AlMo3 (space group Pm-3n), interstitial argon diffusion, Ar partial pressure 1 bar, ideal dilute solution model, compounds not considered; PBEsol + harmonic transition-state theory on rescaled r2SCAN geometries and vibrations (remark: not checked against measurements); log10 of the permeability in atoms/(m s) (100 °C) -153.4; log10 of the permeability in atoms/(m s) (400 °C) -78.4; log10 of the permeability in atoms/(m s) (800 °C) -43.6
MoSi2 (space group I4/mmm), F migration by the interstitial mechanism, in the fastest direction, within the (001) plane, under 1 bar of F2, as if the solution stayed dilute and no compound formed; r2SCAN + harmonic transition-state theory (remark: not checked against measurements); log10 of the permeability in atoms/(m s) (100 °C) -21.4; log10 of the permeability in atoms/(m s) (400 °C) -3.7; log10 of the permeability in atoms/(m s) (800 °C) 4.5
IrO2 (space group P42/mnm), interstitial chlorine diffusion, kick-out configuration with Cl in place of O at the energy minimum, transport along the fastest axis [001], HCl/H2 atmosphere with 1 bar of each gas, hypothetical dilute solution with no compound forming; r2SCAN + harmonic transition-state theory (remark: not checked against measurements; one saddle of the network is mostly a move of host atoms, with an assumed prefactor; an unconverged hop may be higher; a lower path may have been missed; reaching this path from the most stable site may cost more); log10 of the permeability in atoms/(m s) (100 °C) -88.4; log10 of the permeability in atoms/(m s) (400 °C) -41.5; log10 of the permeability in atoms/(m s) (800 °C) -19.7
CoSi2 (space group Fm-3m), interstitial helium diffusion, kick-out of Co by He en route, 1 bar He, infinite dilution, compound formation suppressed; r2SCAN + harmonic transition-state theory (remark: not checked against measurements; one saddle of the network is mostly a move of host atoms, with an assumed prefactor); log10 of the permeability in atoms/(m s) (100 °C) -45.4; log10 of the permeability in atoms/(m s) (400 °C) -17.9; log10 of the permeability in atoms/(m s) (800 °C) -5.1
AlTiN2 (space group I41/amd), interstitial carbon diffusion, resting configuration: C substituting for N, displaced N atom pushed off its site, maximum-diffusivity direction within the (001) plane, P_CH4 = P_H2 = 1 bar, dilute solution assumed, no compound formed; RPBE + harmonic transition-state theory on rescaled r2SCAN geometries and vibrations (remark: not checked against measurements); log10 of the permeability in atoms/(m s) (100 °C) -71.3; log10 of the permeability in atoms/(m s) (400 °C) -27.3; log10 of the permeability in atoms/(m s) (800 °C) -6.7
Pd2Si (space group P-62m), interstitial helium diffusion, along the easiest direction in the (001) plane, He gas at 1 bar, solution kept dilute, compounds not allowed to form; r2SCAN + harmonic transition-state theory (remark: not checked against measurements); log10 of the permeability in atoms/(m s) (100 °C) -38.7; log10 of the permeability in atoms/(m s) (400 °C) -14.3; log10 of the permeability in atoms/(m s) (800 °C) -3.0
Ta (space group Im-3m), interstitial helium diffusion, He partial pressure 1 bar, ideal dilute solution model, compounds not considered; r2SCAN+rVV10 + harmonic transition-state theory on rescaled r2SCAN geometries and vibrations (remark: not checked against measurements; rough, as the barrier is comparable to kT); log10 of the permeability in atoms/(m s) (100 °C) -31.2; log10 of the permeability in atoms/(m s) (400 °C) -10.1; log10 of the permeability in atoms/(m s) (800 °C) -0.3
Ru (space group P63/mmc), interstitial argon diffusion, along the easiest direction in the (001) plane, Ar gas at 1 bar, solution kept dilute, compounds not allowed to form; r2SCAN+rVV10 + harmonic transition-state theory on rescaled r2SCAN geometries and vibrations (remark: not checked against measurements; the small cell strains the interstitial, raising its energy; the small cell strains the saddle, raising its energy); log10 of the permeability in atoms/(m s) (100 °C) -187.7; log10 of the permeability in atoms/(m s) (400 °C) -97.3; log10 of the permeability in atoms/(m s) (800 °C) -55.3